DFT results

We ran DFT (r2SCAN) on Zn₂CrSe₃ in No. 44 and found that its atomic volume is 23.3 Å3/atom.

We ran DFT (r2SCAN) on YSiF in No. 63 and found that its atomic volume is 16.6 Å3/atom.

We ran r2SCAN+rVV10 on the (0001) facet of Tl₂MgSe₂ in No. 166 and found that its ionization potential is 4.09 eV.

We ran r2SCAN+rVV10 on Si2(CN2)N2 in P21 and found that its atomic volume is 12.7 Å3/atom.

When trirutile Ta₂VO₆ is calculated with derived from displacements and Berry phases for the dielectric response (r2SCAN+U), the mean wavenumber of the polar vibrational modes is 256 cm-1.

We ran hybrid DFT (HSE06) on FeSbO₄ in No. 109 and found that its atomic volume is 11.0 Å3/atom.

We ran r2SCAN with independent particles and G0W0's gap, where absorption reaches 1 per μm on GeSi₂O₆ in No. 5 (gap: G0W0, wavelength: 589, thickness: 500) (remark: by direct transitions alone, 0.44 eV above the indirect gap) and found that its photon energy at which the absorption coefficient reaches 1 μm⁻¹ is 8.38 eV.

When CdGe₇P₂ in No. 119 is calculated with r2SCANh, the atomic volume is 22.6 Å3/atom.

We ran a learned potential, harmonic, on a structure that the potential relaxed and DFT didn't on FeGaF5 in C2/m and found that its lowest Γ-point optical phonon frequency from a machine-learned potential (negative if imaginary) is 63 cm-1, its MLIP highest zone-center phonon frequency without the non-analytical correction is 679 cm-1, its lowest phonon frequency at cell-doubling wavevectors from a machine-learning potential (negative if imaginary) is -55 cm-1, its imaginary soft-mode frequency from an ML potential (most negative value, 0 if none) is -55 cm-1 and its highest phonon frequency from a machine-learned interatomic potential is 728 cm-1.

We ran hybrid DFT (HSE06) on TeO3 in R-3c and found that its theoretical direct band gap is 2.95 eV.

When AcAs in No. 225 (temperature: 900, bands: hse06, carriers: electrons, doping: 19) is calculated with perturbation theory (r2SCAN), the electronic dielectric constant supplied to AMSET is 13.4.

When HfTi₃B₄C₂ in No. 160 is calculated with DFT (r2SCAN), the magnetic moment is 0.00 Bohr magnetons per atom.